Computed values

## InSc2N3 [P-3m1, No. 164]
revPBE results
cell volume per atom: 12.3 Å^3/atom

## Bi2Sn3 [P-3m1, No. 164]
GGA-PBEsol results
cell volume per atom: 33.9 Å^3/atom

## B5P3As2 [R3m, No. 160]
MS2 results
remark: doubtful: it includes the strain energy of another functional's geometry
formation enthalpy: -0.35 eV atom⁻¹

## Ga2AlP3 [C222], -3% biaxial strain in the (010) plane
PET-OMAD-S (machine-learned potential) results
cell volume per atom: 19.6 Å^3/atom

## Al3NiRu2 [Pmmm, No. 47], [100] axis strained by +2.25%, remaining dimensions unchanged
PET-MAD-S 1.6 (machine-learned potential) results
elastic strain energy: 5.840 meV/atom
stress along the uniaxial loading direction (positive for tension): 6.355 GPa

## AlTi3B [Pm-3m, No. 221]
SevenNet-0 (machine-learned potential) results
cell volume per atom: 15.3 Å^3/atom

## α-NaOH [Cmcm]
HSE06@PBE results
calculated direct gap Eg,dir: 4.580 eV

## GaN [P63/mmc], at 6 GPa
GW (G0W0 from PBE) results
calculated direct gap Eg,dir: 2.677 eV
lab value: GaN (wurtzite, P63mc) at ambient pressure: band gap = 3.5 eV (300 K)